Crystal & Symmetry & Case & Method & Ionization potential (IP) [eV] \\
\hline
LiMgVO4 & Cmcm & (010) surface & DFT (r2SCAN) & 8.0 \\
monoclinic Gd2ZrO5 (11-2) surface & C2/c, No. 15 & - & DFT (r2SCAN) & 6.2 \\